First-principles data

Within PET-OMat-S (machine-learned potential), TaWRe2P4 (space group Fmm2) is found to have an energy of formation of -0.41 eV per atom.

Within LDA, LaAuSe2 (space group C2/m) is found to have an energy of formation of -1.12 eV per atom.

In the lab, In2O3 (C-M2O3 type, Ia-3) shows a formation enthalpy of -926 kJ/mol (298 K). Within HSE06, In2O3 (space group Pnma) (remark: doubtful: it includes the strain energy of another functional's geometry) is found to have an energy of formation of -1.38 eV per atom.

Within PET-MAD-S 1.6 (machine-learned potential), Tl2CuAgTe4 (space group I-4) is found to have an energy of formation of -0.19 eV per atom.

Within r2SCAN, monoclinic BiBa2SbO6 is found to have an energy of formation of -2.24 eV per atom.

GaAlIn2S4 (space group C2) was studied in MACE-MPA-0 (machine-learned potential), where its energy of formation equals -0.67 eV per atom.

Within rVV10, SnNi6W (space group P4/mmm) is found to have an energy of formation of -0.09 eV per atom.

Within HSE06, Hf2V3Cr (space group R-3m) is found to have an energy of formation of 0.17 eV per atom.

CuPdS2 (space group Pmna) was studied in PBEsol, where its energy of formation equals -0.31 eV per atom.

AsSeI (space group P21/m) was studied in HSE06+D3(BJ), where its energy of formation equals -0.32 eV per atom.

SiGe3S6Se2 (space group P1) was studied in r2SCAN (remark: doubtful: it includes the strain energy of another functional's geometry), where its energy of formation equals -0.44 eV per atom.

GaPd2Y (space group Fm-3m) was studied in PET-OMAD-S (machine-learned potential), where its energy of formation equals -0.82 eV per atom.

Within PBEsol, Nb2GaInMg4N8 (space group Pm) is found to have an energy of formation of -0.84 eV per atom.

Al2NiPt (space group Fm-3m) was studied in PBEsol, where its energy of formation equals -0.82 eV per atom.

WVS2Se2 (space group P-6m2) was studied in r²SCAN+D3(BJ), where its energy of formation equals -0.90 eV per atom.

Within r2SCAN, Ag2SrS2 (space group I4/mmm) is found to have an energy of formation of -0.97 eV per atom.

Within PBEsol, PdRhY2 (space group Fm-3m) is found to have an energy of formation of -0.83 eV per atom.

Within r2SCAN, Rb2GeF4Br2 (space group I4/mmm) is found to have an energy of formation of -2.44 eV per atom.

Be4Li2NaKSb3P (space group Cm) was studied in PET-OMAD-S (machine-learned potential), where its energy of formation equals -0.27 eV per atom.

Hf3P4 (space group I-43d) was studied in r2SCAN, where its energy of formation equals -1.10 eV per atom.

Within PBEsol, Al2Ga2BAs5 (space group R3m) is found to have an energy of formation of -0.18 eV per atom.

Pt3MoMg2 (space group P4/mmm) was studied in r2SCAN, where its energy of formation equals -0.67 eV per atom.

RbBaBi (space group P4/nmm) was studied in r2SCAN, where its energy of formation equals -0.88 eV per atom.

Ru2N (space group P63/mmc) was studied in PBEsol, where its energy of formation equals 0.30 eV per atom.